DFT results

With r²SCAN+rVV10, we obtain for initially adsorbate-free monoclinic HfO2(001) (restructured, HF uptake of 11.4 molecules nm⁻²) (1.05 nm² surface cell) (remark: a rebuilt layer, which a real surface needn't reach; from a provisional projection) a mean ICOHP of the intact O–Hf back bonds before modification, for surface O bonded to 1 H of the added atoms of -7.17 eV and a ⟨ICOHP⟩ of intact O–Hf backbonds, after modification, surface O with 1 added H of -5.06 eV.

With RPBE//rev-vdW-DF2, we obtain for the ALD surface step N2H4* + Cl* → NH2NH* + HCl* on Rh(111) with 4.0 nm⁻² of preadsorbed Cl (surface cell area 1.01 nm²) a reaction barrier referenced to the separately adsorbed reactants of 1.17 eV and a change in apparent activation energy relative to the clean surface, both measured from the gas phase of 0.35 eV.

Calculations on dissociative electron attachment to gas-phase PO2Br yielding Br⁻ and PO2 with PBE0-D3(BJ)//ωB97X-D3(BJ) (remark: not checked against measurements) yield a thermodynamic threshold (T = 0 K) of -0.40 eV.

With DFT (r2SCAN), we obtain for the (33-65)[1-100] symmetric tilt GB in hcp Ru (remark: this method missed its lab check) a grain boundary formation energy of 1.898 J m-2 and a Vxs/A of 0.26 Å.

With DFT (r2SCAN), we obtain for C_As at the Ga core of the 30° Shockley partial dislocation in GaAs (gallium arsenide) [F-43m, cubic] (Burgers vector 1/6⟨112⟩, line along ⟨110⟩, glide plane (111), core structure: glide set, with its core atoms paired along the line, one defect per 16.0 Å of line) (remark: this method missed its lab check in Si; includes the potential of a charged line, which depends on the cell) a defect–dislocation interaction energy, attraction counted as positive, Fermi energy 0.18 eV above the valence band edge of 0.82 eV and a defect–dislocation interaction energy, attraction counted as positive, Fermi energy 0.88 eV above the valence band edge of 0.16 eV.

With PBEsol ΔSCF on r²SCAN+rVV10 geometries, we obtain for a Br atom (bonded to Al and 2 Ni of the surface; one of 2 alike) of reacted Br2 (split into 2 × Br (on Al and Ni)) on bare NiAl(110) (coverage 1.08 per nm²) (remark: not checked against measurements; other products may be lower) a Br 3d5/2 binding energy shift relative to Br bonded to Br in gas-phase Br2, after adding the work function of the adsorbate-free surface of -3.32 eV.

Calculations on the reaction H(surface) + 1/2 I2(g) → I(surface) + 1/2 H2(g) on mixed H/I-terminated Si(100)-(2×1), made from the one-H-per-dimer-atom surface by replacing 1.7 H per nm² with I (1.18 nm² surface cell) with rev-vdW-DF2//r²SCAN+rVV10 (remark: r2SCAN+rVV10 missed its lab check on metals) yield a mean energy change of the reaction on going from zero to this coverage of -0.97 eV.

With PBE0-D3(BJ)//ωB97X-D3(BJ), we obtain for the gas-phase dissociation ZrCpH → ZrH + Cp (remark: not checked against measurements; a ground state's spin is unsure) a BDE at 0 K of 4.63 eV.